C4 Ge1 Mo1 W2 (P3m1), (11-20) biaxial strain, ε = -1% by mBEEF => calculated E_gap 0.0 eV
PbSnSSe (Pmm2) by PBEsol => calculated E_gap 0.0 eV
F6 N1 S2 Sb1 (C2/m) by TASK => calculated E_gap 3.2 eV
Ag1 Cu1 Se4 Ti1 Zn1 (I-4) by GW (G₀W₀@HSE06) => calculated E_gap 1.7 eV
Cs1 Rb1 S4 Sc2 (P-6m2) by r2SCAN => calculated E_gap 2.1 eV
Co3 Cu1 W2 (R-3m) by HSE06 => calculated E_gap 0.0 eV
Al1 Rh1 Ta1 (Imma), same cell size and shape as TaCuAl by GAM => calculated E_gap 0.0 eV
C2 Ga1 Ge1 Hf4 (P-6m2) by HSE06 => calculated E_gap 0.0 eV